| Crystal | Space group | System | Theory | Nearest-neighbour distance dNN of Ti (neighbour: Ga), charge +2 [Å] | Nearest-neighbour distance dNN of Ti (neighbour: Ga), charge +1 [Å] | Nearest-neighbour distance dNN of Ti (neighbour: Ga), charge 0 [Å] |
|---|---|---|---|---|---|---|
| CuAu-ordered GaAlAs2 | P-4m2 | interstitial Ti, an ordered alloy | DD-RSH-CAM | 2.69 | 2.62 | 2.57 |